Calculated properties

We ran SevenNet-0 (machine-learned potential) on Ru3 Sb2 Ti2 in R3m and found that its heat of formation is -0.57 eV atom⁻¹.